Simulation summary

pair of neutral N and Cs atoms in vacuum, energies in the center-of-mass system, collision at zero impact parameter, lowest state found by scalar-relativistic Hartree-Fock (remark: not checked against measurements) -> distance of closest approach (at 3000 eV) 0.2957 Å
pair of neutral Mn and Zr atoms in vacuum, energies in the center-of-mass system, collision at zero impact parameter, lowest state found by scalar-relativistic CCSD(T) (remark: not checked against measurements) -> distance of closest approach (at 100 eV) 0.996 Å, distance of closest approach (at 300 eV) 0.797 Å, distance of closest approach (at 1000 eV) 0.586 Å, distance of closest approach (at 3000 eV) 0.406 Å
pair of neutral Mg and Cd atoms in vacuum, energies in the center-of-mass system, collision at zero impact parameter, lowest state found by scalar-relativistic r2SCAN (remark: not checked against measurements) -> distance of closest approach (at 1000 eV) 0.517 Å, distance of closest approach (at 3000 eV) 0.3469 Å
an isolated pair of neutral K and Ge atoms, lowest electronic state found, head-on collision, by centre-of-mass energy by scalar-relativistic MP2 (remark: not checked against measurements) -> distance of closest approach (at 1000 eV) 0.523 Å, distance of closest approach (at 3000 eV) 0.3515 Å
pair of neutral C and Cl atoms in vacuum, energies in the center-of-mass system, collision at zero impact parameter, lowest state found by scalar-relativistic Hartree-Fock (remark: not checked against measurements) -> distance of closest approach (at 1 eV) 1.300 Å, distance of closest approach (at 3 eV) 1.237 Å, distance of closest approach (at 10 eV) 1.111 Å, distance of closest approach (at 30 eV) 0.949 Å, distance of closest approach (at 100 eV) 0.732 Å, distance of closest approach (at 300 eV) 0.4972 Å
pair of neutral Ar and Zn atoms in vacuum, energies in the center-of-mass system, collision at zero impact parameter, lowest state found by scalar-relativistic r2SCAN (remark: not checked against measurements) -> distance of closest approach (at 1 eV) 2.284 Å, distance of closest approach (at 3 eV) 1.899 Å, distance of closest approach (at 10 eV) 1.535 Å, distance of closest approach (at 30 eV) 1.248 Å, distance of closest approach (at 100 eV) 0.947 Å, distance of closest approach (at 300 eV) 0.711 Å
pair of neutral Ca and Pb atoms in vacuum, energies in the center-of-mass system, collision at zero impact parameter, lowest state found by scalar-relativistic CCSD(T) (remark: not checked against measurements; lacks spin-orbit coupling, which matters here) -> distance of closest approach (at 1 eV) 2.351 Å, distance of closest approach (at 3 eV) 2.161 Å, distance of closest approach (at 10 eV) 1.826 Å, distance of closest approach (at 30 eV) 1.508 Å, distance of closest approach (at 100 eV) 1.174 Å
pair of neutral Ca and V atoms in vacuum, energies in the center-of-mass system, collision at zero impact parameter, lowest state found by scalar-relativistic r2SCAN (remark: not checked against measurements) -> distance of closest approach (at 1000 eV) 0.4851 Å, distance of closest approach (at 3000 eV) 0.3241 Å
pair of neutral Br and Te atoms in vacuum, energies in the center-of-mass system, collision at zero impact parameter, lowest state found by scalar-relativistic r2SCAN (remark: not checked against measurements) -> distance of closest approach (at 1000 eV) 0.681 Å, distance of closest approach (at 3000 eV) 0.4785 Å
pair of neutral Nb and W atoms in vacuum, energies in the center-of-mass system, collision at zero impact parameter, lowest state found by scalar-relativistic CCSD(T) (remark: not checked against measurements; lacks spin-orbit coupling, which matters here) -> distance of closest approach (at 1 eV) 1.640 Å, distance of closest approach (at 3 eV) 1.598 Å, distance of closest approach (at 10 eV) 1.502 Å, distance of closest approach (at 30 eV) 1.356 Å, distance of closest approach (at 100 eV) 1.146 Å
pair of neutral Te and Hf atoms in vacuum, energies in the center-of-mass system, collision at zero impact parameter, lowest state found by scalar-relativistic LDA (remark: not checked against measurements; lacks spin-orbit coupling, which matters here) -> distance of closest approach (at 1 eV) 1.919 Å, distance of closest approach (at 3 eV) 1.867 Å, distance of closest approach (at 10 eV) 1.737 Å, distance of closest approach (at 30 eV) 1.533 Å, distance of closest approach (at 100 eV) 1.246 Å
an isolated pair of neutral Xe and Re atoms, lowest electronic state found, head-on collision, by centre-of-mass energy by scalar-relativistic r2SCAN (remark: not checked against measurements) -> distance of closest approach (at 300 eV) 1.019 Å, distance of closest approach (at 1000 eV) 0.760 Å, distance of closest approach (at 3000 eV) 0.559 Å
an isolated pair of neutral Cd and Hf atoms, lowest electronic state found, head-on collision, by centre-of-mass energy by scalar-relativistic PBE0 (remark: not checked against measurements; lacks spin-orbit coupling, which matters here) -> distance of closest approach (at 1 eV) 2.342 Å, distance of closest approach (at 3 eV) 2.119 Å, distance of closest approach (at 10 eV) 1.806 Å, distance of closest approach (at 30 eV) 1.512 Å, distance of closest approach (at 100 eV) 1.212 Å
pair of neutral K and Lu atoms in vacuum, energies in the center-of-mass system, collision at zero impact parameter, lowest state found by scalar-relativistic LDA (remark: not checked against measurements) -> distance of closest approach (at 1 eV) 2.352 Å, distance of closest approach (at 3 eV) 2.043 Å, distance of closest approach (at 10 eV) 1.694 Å, distance of closest approach (at 30 eV) 1.388 Å, distance of closest approach (at 100 eV) 1.074 Å, distance of closest approach (at 300 eV) 0.828 Å
pair of neutral Ar and Re atoms in vacuum, energies in the center-of-mass system, collision at zero impact parameter, lowest state found by scalar-relativistic PBE0 (remark: not checked against measurements) -> distance of closest approach (at 300 eV) 0.839 Å, distance of closest approach (at 1000 eV) 0.602 Å, distance of closest approach (at 3000 eV) 0.4258 Å
pair of neutral F and Sr atoms in vacuum, energies in the center-of-mass system, collision at zero impact parameter, lowest state found by scalar-relativistic CCSD(T) (remark: not checked against measurements) -> distance of closest approach (at 1 eV) 1.494 Å, distance of closest approach (at 3 eV) 1.438 Å, distance of closest approach (at 10 eV) 1.303 Å, distance of closest approach (at 30 eV) 1.103 Å, distance of closest approach (at 100 eV) 0.866 Å, distance of closest approach (at 300 eV) 0.662 Å
pair of neutral K and Sb atoms in vacuum, energies in the center-of-mass system, collision at zero impact parameter, lowest state found by scalar-relativistic LDA (remark: not checked against measurements) -> distance of closest approach (at 1 eV) 2.242 Å, distance of closest approach (at 3 eV) 2.016 Å, distance of closest approach (at 10 eV) 1.720 Å, distance of closest approach (at 30 eV) 1.441 Å, distance of closest approach (at 100 eV) 1.130 Å, distance of closest approach (at 300 eV) 0.847 Å
pair of neutral Ar and Cr atoms in vacuum, energies in the center-of-mass system, collision at zero impact parameter, lowest state found by scalar-relativistic PBE0 (remark: not checked against measurements) -> distance of closest approach (at 1 eV) 2.177 Å, distance of closest approach (at 3 eV) 1.867 Å, distance of closest approach (at 10 eV) 1.536 Å, distance of closest approach (at 30 eV) 1.242 Å, distance of closest approach (at 100 eV) 0.932 Å, distance of closest approach (at 300 eV) 0.705 Å
pair of neutral Be and Hf atoms in vacuum, energies in the center-of-mass system, collision at zero impact parameter, lowest state found by scalar-relativistic MP2 (remark: not checked against measurements; lacks spin-orbit coupling, which matters here) -> distance of closest approach (at 1 eV) 1.869 Å, distance of closest approach (at 3 eV) 1.603 Å, distance of closest approach (at 10 eV) 1.286 Å, distance of closest approach (at 30 eV) 1.038 Å, distance of closest approach (at 100 eV) 0.788 Å
pair of neutral Mg and Ba atoms in vacuum, energies in the center-of-mass system, collision at zero impact parameter, lowest state found by scalar-relativistic CCSD(T) (remark: not checked against measurements) -> distance of closest approach (at 1000 eV) 0.542 Å, distance of closest approach (at 3000 eV) 0.3626 Å
pair of neutral Cl and Hf atoms in vacuum, energies in the center-of-mass system, collision at zero impact parameter, lowest state found by scalar-relativistic MP2 (remark: not checked against measurements) -> distance of closest approach (at 300 eV) 0.817 Å, distance of closest approach (at 1000 eV) 0.583 Å, distance of closest approach (at 3000 eV) 0.4139 Å
an isolated pair of neutral Ti and Mn atoms, lowest electronic state found, head-on collision, by centre-of-mass energy by scalar-relativistic MP2 (remark: not checked against measurements; far from CCSD(T), as second order isn't enough) -> distance of closest approach (at 10 eV) 1.172 Å, distance of closest approach (at 30 eV) 1.059 Å
pair of neutral Rh and Re atoms in vacuum, energies in the center-of-mass system, collision at zero impact parameter, lowest state found by scalar-relativistic LDA (remark: not checked against measurements) -> distance of closest approach (at 300 eV) 0.948 Å, distance of closest approach (at 1000 eV) 0.723 Å, distance of closest approach (at 3000 eV) 0.533 Å
pair of neutral Ti and Cd atoms in vacuum, energies in the center-of-mass system, collision at zero impact parameter, lowest state found by scalar-relativistic CCSD(T) (remark: not checked against measurements) -> distance of closest approach (at 1 eV) 2.390 Å, distance of closest approach (at 3 eV) 2.050 Å, distance of closest approach (at 10 eV) 1.702 Å, distance of closest approach (at 30 eV) 1.397 Å, distance of closest approach (at 100 eV) 1.081 Å, distance of closest approach (at 300 eV) 0.828 Å